Calculated properties

Calculations on an O atom (bonded to 1 Ga and 3 Zn; 3.92 Å from the defect) at an O vacancy holding two H (charge +2; as one H on metal and a hydroxyl; the missing O was bonded to 1 In, 1 Ga and 2 Zn; nearest metals In at 2.0 Å, Zn at 2.2 Å, Zn at 2.4 Å, Ga at 2.6 Å and Zn at 3.5 Å) in amorphous oxide with a metal composition of In:Ga:Zn = 1:1:2 with DFT (r2SCAN) (remark: such values missed their lab check; a learned potential made the glass; includes a lasting rearrangement of the glass) yield a nuclear quadrupole coupling constant C_Q of ¹⁷O of -2.99 MHz and an EFG tensor asymmetry of 0.35.